DFT results

When Ru at the Σ5 (001) twist grain boundary in fcc Rh (one solute atom per 0.72 nm²) is calculated with r2SCAN (remark: not checked against measurements), the E(solute at its most stable site on either fracture surface) − E(solute on a substitutional site in bulk Rh) is -0.12 eV.
We ran r2SCAN on Mn at the Rh(111)/β-Si3N4(0001) coincidence interface (one solute atom per 1.56 nm², matched at 25:3 surface cells, rotated by 30°, Si3N4 strained by 2% and 2%) (remark: not checked against measurements; an idealized interface, with no sites tried inside the Si3N4; the host has moments that may be an artifact; includes a transfer of charge that parted faces wouldn't have) and found that its ΔE_seg (free surface) for a solute moving from a bulk Rh substitutional site onto the Si3N4 fracture surface, negative if bound is -0.13 eV.
We ran r2SCAN on F at the coincidence interface of Rh(111) with N-terminated WC-type TaN(0001) (one solute atom per 1.00 nm², matched at 16:13 surface cells, rotated by 13.9°, TaN strained by 1.5% and 1.5%) (remark: not checked against measurements; an idealized interface, with no sites tried inside the TaN; the fracture surfaces are metastable; the host has moments that may be an artifact) and found that its surface segregation energy, substitutional solute in bulk Rh to the Rh fracture surface, negative if bound is -3.73 eV.